Calculated properties

Crystal & Symmetry & Case & Theory & Result \\
\hline
SnCu6 & R-3m, rhombohedral & - & DFT-r2SCAN & enthalpy of formation 0.06 eV per atom \\
Ga2CuHf & Cmcm, orthorhombic & - & r2SCAN+SOC & enthalpy of formation -0.36 eV per atom \\
RhTiP & Pnma, orthorhombic & - & DFT-HSE06 & average volume per atom 13.4 A^3/atom \\
Cu2AgSbS4 & I-42m, tetragonal & - & DFT-PBEsol & enthalpy of formation -0.21 eV per atom \\
HfO3 & Cmcm, orthorhombic & +1% biaxial strain in (010), no Poisson relaxation & rev-vdW-DF2 & theoretical lowest direct bandgap 3.118 eV \\
Al3Ga5N4P4 & R3m, rhombohedral & - & SevenNet-0 (machine-learned potential) & elastic stiffness coefficient c44 40.60 GPa; isotropic Poisson ratio (VRH) 0.323; empirically estimated Vickers hardness 6.095 GPa; speed of sound (longitudinal, polycrystalline) 6.177 km s⁻¹; transverse elastic wave velocity in the polycrystal 3.159 km s⁻¹; elastic-constant Debye temperature TD 421.3 K \\
VBiO3 & R3c, rhombohedral & - & PET-OMat-S (machine-learned potential) & elastic stiffness coefficient c44 42.17 GPa; isotropic Poisson ratio (VRH) 0.339; speed of sound (longitudinal, polycrystalline) 4.693 km s⁻¹; transverse elastic wave velocity in the polycrystal 2.316 km s⁻¹; elastic-constant Debye temperature TD 329.4 K \\
MoAlN2 & P-3m1, trigonal & - & DFT-r2SCAN & average DOS within approximately ±0.2 eV of the Fermi level 0.278 states/eV per atom; mean Fermi speed 6.392 10⁵ m/s \\
NiSiP2 & P-4m2, tetragonal & (001) in-plane biaxial strain of -1% & DFT-HSE06 & theoretical bandgap energy 0.00 eV \\
BiIn2Cu & R3m, rhombohedral & (0001) in-plane biaxial strain of +1.2% & SevenNet-0 (machine-learned potential) & average volume per atom 25.3 A^3/atom \\
SnNiCu4 & C2, monoclinic & at the lattice parameters of Cu4AuSn & TM & theoretical bandgap energy 0.00 eV \\
CoNi7B4 & Amm2 & +1% uniaxial strain along [001] & DFT-PBEsol & d_max from Ni to its first coordination shell 2.688 Å; avg. transverse strain εT -0.298 % \\